the gas-phase oxidative addition Cu(acac) + CH4 → CuH(acac)(CH3), acac: acetylacetonate by PBE0-D3(BJ) on a saddle from the learned potential OrbMol-v2 (remark: not checked against measurements; DFT didn't confirm this saddle) => triplet-path TS energy relative to the isolated reactants (electronic, no ZPE) 354.1 kJ mol⁻¹
SiH(NMe2)3 adsorbed on bare TiN(111), ending in Ti, coverage 1.08 per nm², intact by rev-vdW-DF2 (remark: the same calculation in r2SCAN+rVV10 missed its lab check; at best metastable, as a reacted form is lower in r2SCAN+rVV10) => adsorbate binding energy Eb (more negative = stronger binding) -1.94 eV